According to r2SCAN, orthorhombic Pd₃BiP [Pnma, orthorhombic] has a per-atom electron population of the occupied P(3p) states of 3.5 and an EF-referenced center of mass of the occupied P 3p partial DOS of -4.94 eV. According to r2SCAN+rVV10, monoclinic TaNi₂Te₃ [P2₁/m, monoclinic] has a bulk modulus B0 of 38 GPa. According to r2SCAN, YSc4Rh5 [P4/mmm] has a bulk modulus B0 of 143 GPa. According to r2SCAN, hexagonal Y₂Au₆Si₃ [P-62m, hexagonal] has an imaginary part of the interband dielectric function at 3 eV of 14 and an imaginary part of the interband dielectric function at 5 eV of 7.0. At the HSE06 level, hexagonal K₅AuP₂ [P6₃/mmc, hexagonal] shows a calculated smallest direct band-gap energy Eg,dir of 1.29 eV, a calculated band gap with SOC of 1.23 eV and a calculated minimum direct band gap with spin-orbit coupling of 1.23 eV. At the r2SCAN level, Sc4GeBiSe2 [P2/m] shows an elastic stiffness constant C11 of 136 GPa, an elastic stiffness constant C12 of 41.4 GPa, an elastic stiffness constant C13 of 48.6 GPa, an elastic stiffness constant C22 of 136 GPa, an elastic stiffness constant C23 of 52.1 GPa and an elastic stiffness constant C33 of 128 GPa. At the r2SCAN level, La5NS4 [R-3m] shows an imaginary part of the interband dielectric function at 0.5 eV of 20, an imaginary part of the interband dielectric function at 0.75 eV of 8.2, an imaginary part of the interband dielectric function at 1 eV of 4.3, an imaginary part of the interband dielectric function at 1.25 eV of 2.7, an imaginary part of the interband dielectric function at 1.5 eV of 1.7 and an imaginary part of the interband dielectric function at 2 eV of 1.4. According to r2SCAN+rVV10, orthorhombic Cs₂NaYSb₂ [Ibam, orthorhombic] has a hole eff. mass (c direction) of 0.65 mₑ, an a-axis hole mass mh,a of 0.91 mₑ and a hole eff. mass (b direction) of 23 mₑ. At the r2SCAN+rVV10 level, orthorhombic Ta₃MoSe₂S₆ [Imm2, orthorhombic] shows a g(EF) of 0.29 per eV per atom. According to r2SCAN+rVV10, C26H30N2NiO4P2S4 [P-1] has a magnetic polarization J of 0.033 T. According to r2SCAN, NbWNi6 [Pmm2] has a plasma frequency ωp of 3.26 eV, an rms band velocity at the Fermi level of 2.90 ×10⁵ m/s, a ρλ of 14.7 ×10⁻¹⁶ Ω m², a min. plasma freq. of 2.36 eV, a largest principal plasma frequency of 4.24 eV and a ρλ product along the best axis of 9.03 ×10⁻¹⁶ Ω m². At the r2SCAN+U level, trigonal CaAgCrCl₆ [P-31c, trigonal] shows a nearest-neighbour bond length d(Cr–Cl) of 2.38 Å, a nearest-neighbour bond length d(Ca–Cl) of 2.72 Å and a nearest-neighbour bond length d(Ag–Cl) of 2.77 Å. At the r2SCAN level, MgZrPtAu [F-43m] shows a plasma frequency ωp of 5.91 eV, an rms band velocity at the Fermi level of 6.78 ×10⁵ m/s and a ρλ of 9.81 ×10⁻¹⁶ Ω m². At the HSE06 level, Cs3AgCo2Br8 [P-3m1] shows a maximum absolute local magnetic moment on Co (atomic-sphere integration) of 2.59 μB. According to r2SCAN, rhombohedral Zr₂Pt₂Zn₁₅ [R-3m, rhombohedral] has a formation energy per atom of -0.3 eV/atom. At the r2SCAN+rVV10 level, monoclinic BaAuSe₃ [P2₁/m, monoclinic] shows a reflectivity at 450 nm of 25 %, a reflectivity at 550 nm of 25 %, a reflectivity at 633 nm of 35 % and a reflectivity at 650 nm of 37 %. At the r2SCAN level, trigonal AcGaIrO₆ [P312, trigonal] shows a m*_DOS (electrons) of 1.5 mₑ, a CB effective density of states at 300 K of 4.8e+19 per cm³, a spacing of the two lowest conduction bands in the spin channel of the CBM of 0.34 eV, a mh* of 4.8 mₑ, a mh* (DOS) of 4.6 mₑ and an effective density of states in the valence band at 300 K of 2.4e+20 per cm³. At the r2SCAN level, tetragonal In₂Ga₈Al [P4/mmm, tetragonal] shows a reflectivity at 450 nm of 86 %, a reflectivity at 550 nm of 84 %, a reflectivity at 633 nm of 82 % and a reflectivity at 650 nm of 83 %. At the r2SCAN level, tetragonal Ta₅Mo₄Pt [P4/mmm, tetragonal] shows a bandwidth of hyperbolic dispersion of 0.00 eV and an interband ε2 averaged over 800–2500 nm of 58. At the r2SCAN+rVV10 shifted to the HSE06 gap level, Ca(SeH)I [P63mc] shows a RI at 589 nm (polarization ⊥ c) of 1.99 and a refractive index along the c axis at 589 nm of 1.98. According to r2SCAN+rVV10, tetragonal YCuBi₂ [P4/nmm, tetragonal] has a CIE L* of 79, an a* of 0.00, a color parameter b* of -3 and a colour coordinate C* (CIELAB) of 3. According to r2SCAN+rVV10, hexagonal Ba₃Sr₃As₂P₄ [P-62m, hexagonal] has a per-atom electron population of the occupied Ba(5p) states of 6.0, a Ba 5p-band center vs. VBM (occupied states) of -13.25 eV, a per-atom electron population of the occupied As(4s) states of 1.8, an As 4s-band center vs. VBM (occupied states) of -9.84 eV, a per-atom electron population of the occupied As(4p) states of 4.5 and an As 4p-band center vs. VBM (occupied states) of -1.82 eV. According to r2SCAN+rVV10, Tl5AtBr8 [I-4] has a formation energy per atom of -0.7 eV/atom. According to r2SCAN, tetragonal Ba₂GaAl₄Si₃ [P-4m2, tetragonal] has a PDOS(EF) of barium 5d orbitals per eV per atom of Ba of 0.33, a PDOS(EF) of gallium 4s orbitals per eV per atom of Ga of 0.084, a PDOS(EF) of gallium 4p orbitals per eV per atom of Ga of 0.28, a PDOS(EF) of aluminum 3p orbitals per eV per atom of Al of 0.24 and a PDOS(EF) of silicon 3p orbitals per eV per atom of Si of 0.17.